At the HSE06+D3 level, Ge3As2Sb [C2/m] (+1.5% biaxial strain in the (001) plane) shows a volume of 26 Å³ per atom.
According to DFT-PBEsol, Zn₄SSe₂Te [Pmm2, no. 25] has a volume of 23 Å³ per atom.